At the DFT (PBEsol) level, Sn2SSe in P3m1 (at the lattice parameters of Pb2SSe) shows a lowest Γ-point phonon frequency excluding acoustic modes (imaginary reported as negative) of 36.63 cm^-1.